DFT results

| Compound | Symmetry | Method | Remark | ΔE_mix vs. Pmc21 SeO₂ and Pmc21 TeO₂ [meV per atom] |
|---|---|---|---|---|
| TeSeO₄ | Pmc2₁ | HSE06+D3 | doubtful: the cell and its end members may not have kept one structure | -6.003 |